Computed values

When NaAlSiO4 in I-4 is calculated with DFT-HSE06, the theoretical bandgap is 6.78 eV.
We ran DFT-r2SCAN on AlNaC in F4̄3m, No. 216 and found that its theoretical bandgap is 1.36 eV.